formula	space group	system	theory	remark	result
Ga2H3P3O9	P63/m	-	PBE	doubtful	hole mass (harmonic mean over directions) 6.165 m_e
Sr2ZrTiO6	P4/mmm	-	revPBE	doubtful: it includes the strain energy of another functional's geometry	formation energy -3.01 eV per atom
Mg2ZnO3	I4/mmm	+1.6% uniaxial strain along [100], other dimensions held	PBEsol	-	lowest optical phonon at the zone centre (negative if imaginary) 153.0 cm⁻¹
Be2BiI	P3m1	-	LDA	-	volume 24.4 Å³ per atom
In2GaN3	Cm	-	PBEsol	-	volume 14.0 Å³ per atom
CoAg	R-3m	+0.75% [0001] uniaxial strain	MACE-MPA-0 (machine-learned potential)	-	volume 14.7 Å³ per atom
MnFe2Ga	I4/mmm	(001) plane strained biaxially by +1.5%	MACE-MPA-0 (machine-learned potential)	-	energy relative to the unstrained cell 1.369 meV/atom; mean in-plane stress, positive in tension 1.325 GPa
Al5P3Sb2	R3m	-	SCAN	-	hole mass (harmonic mean over directions) 0.259 m_e
Rb2FBr	P4/mbm	external pressure of 8 GPa	PET-OMAD-S (machine-learned potential)	-	volume 22.8 Å³ per atom
PbAl2ZrO6	P4/mmm	-	MACE-MPA-0 (machine-learned potential)	without LO-TO splitting	highest zone-center phonon 825 cm⁻¹
Ba2CaWO6	I4/m	-1.5% biaxial strain in the (110) plane	PBEsol	-	energy relative to the unstrained cell 5.932 meV/atom; mean in-plane stress, positive in tension -4.304 GPa
MnZnCo4S8	F-43m	-	PBE	doubtful: the gap is so narrow that the bands may be inverted	electron effective mass 0.57 electron masses